Simulation summary

When RhCu7 in Fm-3m (-1% isotropic strain within the (001) plane) is calculated with GFN1-xTB (tight binding), the V/N is 13.7 Å³/atom. We ran DFT (r2SCAN) on Ba2MgSeO6 in Fm-3m (+1.2% isotropic strain within the (001) plane) and found that its median optical transition energy is 9.893 eV, its E_strain is 1.936 meV atom⁻¹ and its average of the two in-plane principal stresses (tension taken as positive) is 2.254 GPa. When PtW2Te3Se3 in R3 is calculated with rev-vdW-DF2, the V/N is 23.9 Å³/atom. We ran HSEsol on WPdNi6 in P4/mmm and found that its V/N is 11.3 Å³/atom. We ran PET-OMat-S (machine-learned potential) on K2BrI in P4/mmm and found that its softest optical mode frequency at q = 0 (negative if unstable) is 34.01 1/cm. When Ti4MgSiC2 in P-6m2 is calculated with PET-OMAD-S (machine-learned potential), the softest optical mode frequency at q = 0 (negative if unstable) is 88.74 1/cm. When MgTaCo2 in Fm-3m (lattice fixed to that of MgTaRu2) is calculated with MACE-MPA-0 (machine-learned potential), the longitudinal wave velocity of the polycrystalline aggregate is 4.483 km/s, the transverse acoustic velocity vT in polycrystalline form is 2.518 km/s and the ΘD (elastic) is 334.8 K. We ran rev-vdW-DF2 on C6H2B2Cl2Se4 in P-1 and found that its V/N is 19.2 Å³/atom. When HfV3Pb2C2 in P3m1 is calculated with PBEsol+DMFT, the max. long-lived d moment (PM state) is 0.411 Bohr magnetons, the maximum instantaneous local moment of a d shell is 1.879 Bohr magnetons and the ratio of the quasiparticle effective mass to the band mass is 1.284. We ran DFT (r2SCAN) on Sc4AlSiNO8 in P21/c and found that its transverse acoustic velocity vT in polycrystalline form is 4.489 km/s and its ΘD (elastic) is 662.1 K. When C6H4ClN3 in P-1 (under 0.5 GPa pressure) is calculated with r²SCAN+D3(BJ) (remark: doubtful), the CBM effective mass is 3.51 m_e. We ran DFT-PBEsol on Li2CN2 in I4/mmm (-0.5% isotropic strain within the (001) plane) and found that its CBM effective mass is 0.73 m_e.